crystal	space group	case	theory	remark	result
diamond cubic elemental silicon	-	interstitial Zn (Zn_i) diffusion, path: the lowest for long-range travel, charge +2	HSE06	-	Em 0.42 eV
cubic zirconium(III) nitride	Fm-3m	interstitial Zn (Zn_i) diffusion	r2SCAN	not checked against measurements	migration barrier in all three dimensions 2.06 eV; E_sol of Zn at the highest saddle point (μ_Zn = E_bulk) 9.98 eV; energy of the true interstitial relative to the lowest-energy configuration, in which it occupies a host site 0.92 eV; direct interstitial hopping barrier (no intermediate substitutional configuration) 1.14 eV
zirconium adatom on the silicon-terminated (021) face of C49-phase ZrSi2	-	surface reconstruction not considered	PBEsol	the same calculation in r2SCAN missed its lab check on pure metals' adatoms; a lower path may exist; a lower form of the defect may exist; another, rearranged cut of this plane is lower; this ideal face wouldn't be stable in equilibrium	migration barrier across [100] 1.85 eV; diffusion activation energy Q = E_f + Em across [100], stoichiometric crystal at 300 °C 3.72 eV
cubic titanium(IV) carbide	Fm-3m	interstitial Si (Si_i) diffusion	HSE06 on r2SCAN geometries	not checked against measurements; a hybrid on so coarse a k-mesh is unreliable in a metal	migration barrier in all three dimensions 2.91 eV
Ti	P63/mmc	Co migration by the interstitial mechanism	RPBE on r2SCAN geometries	not checked against measurements; a lower path may be missing; activation energies built on it missed their lab check	migration barrier Em (∥ [001]) 0.05 eV; upper bound on the 3D migration barrier 0.20 eV
tetragonal Ta4N5	I4/m	interstitial Si (Si_i) diffusion	HSE06 on r2SCAN geometries	not checked against measurements; a hybrid on so coarse a k-mesh is unreliable in a metal	migration barrier in all three dimensions 4.52 eV
bixbyite diindium trioxide	-	interstitial Br (Br_i) diffusion, path: the lowest for long-range travel, charge +1	PBEsol	not checked against measurements	Em 0.83 eV
HfO2	Pca21	C migration by the vacancy mechanism, path: the lowest for long-range travel along one line, on O's site, paired with a vacancy of O, charge 0	HSE06	not checked against measurements	Em 1.54 eV
α-aluminum(III) oxide	-	interstitial Ni (Ni_i) diffusion, path: the lowest for long-range travel, charge 0	HSE06	not checked against measurements	Em 1.54 eV; migration volume ΔVm = ∂Em/∂P 5.1 Å^3; ∂Em/∂ε_biax in the (001) plane, tensile strain positive -194 meV/%; lowest (signed) strain coefficient of the migration energy among orientations, under uniaxial tension along [100] -117 meV/%; maximum strain derivative of the migration barrier over orientations, uniaxial stress along [100] (tensile strain positive) -11 meV/%
hexagonal tungsten monocarbide	P-6m2	interstitial Mn (Mn_i) diffusion	r2SCAN	not checked against measurements	migration barrier within the (001) plane 3.14 eV; upper bound on the 3D migration barrier 4.23 eV; E_sol of Mn at the highest saddle point (μ_Mn = E_bulk) 10.02 eV
monoclinic hafnium zirconate	Pc	interstitial Pt (Pt_i) diffusion, an ordered alloy, path: the lowest for long-range travel along one line, charge +2	PBEsol	not checked against measurements	Em 2.16 eV
cubic titanium(III) nitride	Fm-3m	vacancy-assisted Cu migration, Ti-site substitutional–vacancy pair, vacancy also on the Ti site	PBEsol on r2SCAN geometries	not checked against measurements; activation energies built on it missed their lab check	migration barrier in all three dimensions 3.01 eV; energy of the highest solute–vacancy exchange transition state above the lowest-energy solute–vacancy pair 0.30 eV
diffusion of the interstitial N along the Σ3 (111)[1-10] symmetric tilt grain boundary in CsCl-type IrAl	-	-	r2SCAN	not checked against measurements	ΔEm ([1-10]) 0.74 eV; ΔEm ([11-2]) 0.74 eV; lowest-direction migration energy relative to bulk 0.26 eV; migration barrier in the easiest direction minus the bulk's, plus the segregation energy -2.27 eV
hexagonal niobium diboride	P6/mmm	vacancy-assisted Ru migration, Nb-site substitutional–vacancy pair, vacancy also on the Nb site	RPBE on r2SCAN geometries	not checked against measurements; an upper bound; a lower path may be missing; activation energies built on it missed their lab check	migration barrier within the (001) plane 4.60 eV; upper bound on the 3D migration barrier 7.37 eV; energy of the highest solute–vacancy exchange transition state above the lowest-energy solute–vacancy pair 2.66 eV
cubic hafnium(III) nitride	Fm-3m	interstitial Ag (Ag_i) diffusion	r2SCAN	not checked against measurements	migration barrier in all three dimensions 1.94 eV; E_sol of Ag at the highest saddle point (μ_Ag = E_bulk) 12.87 eV; energy of the true interstitial relative to the lowest-energy configuration, in which it occupies a host site 1.46 eV; direct interstitial hopping barrier (no intermediate substitutional configuration) 0.48 eV
fcc iridium	-	diffusion of the Cr_Ir-V_Ir complex, path: the lowest for long-range travel	PBEsol	-	Em 2.52 eV
hexagonal niobium(III) nitride	P-6m2	interstitial Co (Co_i) diffusion	PBEsol on r2SCAN geometries	not checked against measurements	migration barrier in all three dimensions 3.71 eV; E_sol of Co at the highest saddle point (μ_Co = E_bulk) 9.46 eV
diffusion of the Al self-interstitial along the (101)[010] symmetric tilt grain boundary in θ-CuAl2	-	-	RPBE	not checked against measurements; the defect's lowest form includes an antisite, and might come apart; a lower structure of the clean boundary exists	ΔEm ([010]) 0.47 eV; ΔEm ([-101]) 0.47 eV; lowest-direction migration energy relative to bulk -0.25 eV; migration barrier in the easiest direction minus the bulk's, plus the segregation energy -0.90 eV
orthorhombic AlCu3	Pmmn	copper-on-aluminum-site plus aluminum monovacancy pair, a < b setting	r2SCAN	this method missed its lab check on diffusion in compounds; its lowest form is Cu vacancy plus 2 × Cu on Al's site	migration barrier along the a axis 0.98 eV; total activation enthalpy of diffusion along [100], ΔHf + ΔHm, at stoichiometry and 300 °C 2.64 eV; migration barrier along the a axis relative to the lowest metastable state on the path 0.85 eV; transition-state energy for migration along the a axis, referenced to the unreconstructed defect 0.80 eV; Em along b 0.98 eV; E_f + Em for diffusion along [010], stoichiometric crystal at 300 °C 2.64 eV
cubic calcium difluoride	-	interstitial Cu (Cu_i) diffusion, path: the lowest for long-range travel, charge +1	r2SCAN	not checked against measurements	Em 1.44 eV; migration volume ΔVm = ∂Em/∂P 14.0 Å^3; rate of change of the diffusion barrier with equibiaxial tensile strain in the (001) plane, lowest value over orientations -122 meV/%; strain derivative of the migration barrier for biaxial strain in the (001) plane (tensile positive), maximum over orientations -92 meV/%; lowest (signed) strain coefficient of the migration energy among orientations, under uniaxial tension along [110] -111 meV/%; maximum strain derivative of the migration barrier over orientations, uniaxial stress along [110] (tensile strain positive) 62 meV/%
tetragonal AlTiN2	I41/amd	interstitial Pt (Pt_i) diffusion, atomically ordered alloy	optB86b-vdW on r2SCAN geometries	not checked against measurements	migration barrier Em (∥ [100]) 2.03 eV; migration barrier in all three dimensions 2.32 eV; E_sol of Pt at the highest saddle point (μ_Pt = E_bulk) 11.29 eV
hexagonal niobium disilicide	P6222	V_Si	r2SCAN	this method missed its lab check on diffusion in compounds	activation energy for migration within the ab plane 0.48 eV; Ea for diffusion in the a–b plane, formation energy included, stoichiometric material at 300 °C 2.89 eV; migration energy along the c axis 0.86 eV; activation energy for diffusion along c (formation + migration), stoichiometric crystal at 300 °C 3.27 eV
wurtzite gallium mononitride	P63mc	interstitial Ar (Ar_i) diffusion, path: the lowest for long-range travel within one plane, charge 0	r2SCAN	not checked against measurements	Em 1.26 eV; migration volume ΔVm = ∂Em/∂P 1.4 Å^3; ∂Em/∂ε_biax in the (001) plane, tensile strain positive -234 meV/%; lowest (signed) strain coefficient of the migration energy among orientations, under uniaxial tension along [100] -85 meV/%; maximum strain derivative of the migration barrier over orientations, uniaxial stress along [100] (tensile strain positive) -68 meV/%
hexagonal hafnium metal	P63/mmc	vacancy-assisted Ru migration, Hf-site substitutional–vacancy pair, vacancy also on the Hf site	r2SCAN	not checked against measurements	migration barrier within the (001) plane 0.86 eV; upper bound on the 3D migration barrier 0.93 eV; energy of the highest solute–vacancy exchange transition state above the lowest-energy solute–vacancy pair 0.86 eV; solute–vacancy binding energy (positive = attractive) 0.17 eV